| Compound | Case | Functional | Remark | Total energy with respect to the polar structure [meV per 4-atom cell] |
|---|---|---|---|---|
| an SnS-type monolayer of SnSe | at -2% strain along the armchair axis with the other axis held, in a form with no polar shift, on the polar form's lattice | HSE06 on r2SCAN+rVV10 geometries | not checked against measurements | 36.00 |
| single-layer SnTe with the SnS-type structure | polar mode amplitude set to zero at the polar-phase cell parameters, biaxial strain +4% | HSE06 on r2SCAN+rVV10 geometries | not checked against measurements | 91.39 |
| single-layer GeS with the SnS-type structure | at +2% strain along the zigzag axis with the other axis held, in a form with the cell's two metals shifted opposite ways, on the polar form's lattice | r2SCAN | not checked against measurements | 238.53 |
| single-layer GeSe with the SnS-type structure | at -2% biaxial strain, in a form with the cell's two metals shifted opposite ways, on the polar form's lattice | r2SCAN+rVV10 | not checked against measurements; the gap closes away from the polar form, so it's sensitive to the k-mesh | 221.19 |